According to hybrid DFT (HSE06), Sn2 Sr1 Te3 (Pmc2₁) has a calculated width of the largest electronic gap close to E_F of 0.893 eV and a calculated occupied-unoccupied gap of 0.893 eV.

At the PET-MAD-S 1.6 (machine-learned potential) level, the (100) surface of Ba1 P1 Sc1 (P4/nmm) (thickness t = 10.5 Å) shows a surface energy of 0.81 J/m2.

At the PET-MAD-S 1.6 (machine-learned potential) level, La2 Se3 (P2₁/m) shows a cell volume per atom of 30.5 Å^3/atom.

At the TASK level, the (001) surface of Sc2Ti2Sn2N (I4/mmm) (14.7 Å film) shows a near-Fermi-level density of states (DOS, window half-width ≈ 0.2 eV) of 0.682 states/eV per atom.

At the DFT (PBEsol) level, the (112̄0) surface of In1 N1 Ti2 (R3m) (thickness t = 7.6 Å) shows a surface energy of 2.05 J/m2.

At the PET-OMAD-S (machine-learned potential) level, the (010) surface of KNaC2 (Pnma) (10.9 Å film) shows a surface energy of 0.42 J/m2.

According to DFT (PBEsol), selenium incorporated on the nitrogen sublattice in 3R β-CuCNS (R3m) (1-in-13 replacement) (remark: doubtful: differences from other cells or methods may come from unequal k-meshes, smearings or other settings) has a calculated occupied-unoccupied gap of 0.000 eV.

At the HLE16 level, hydrogen incorporated on the oxygen sublattice (site 1 of 3) in moganite (SiO₂) (1-in-24 replacement) shows a net magnetic moment of the simulation cell (spin only) of 0.999 Bohr magnetons and a largest single-site spin moment (m_max) of 0.380 Bohr magnetons.

At the hybrid DFT (HSE06) level, the (010) surface of S2 Si1 Te3 Y6 (C2/m) (thickness t = 12.2 Å) shows a work function Φ of 2.65 eV.

According to HSE12, cubic TaC has a near-Fermi-level density of states (DOS, window half-width ≈ 0.4 eV) of 0.254 states/eV per atom.

According to hybrid DFT (HSE06), Na10Pd5S9O (P1) (far pair) (remark: doubtful: the reference from which the result counts may be unsound) has an energy change ΔE on forming the pair from isolated defects of -0.082 eV.

According to DFT (r2SCAN), the (110) surface of C5 Nb2 Ta4 (C2/m) (thickness t = 13.5 Å) has a work function Φ of 3.59 eV.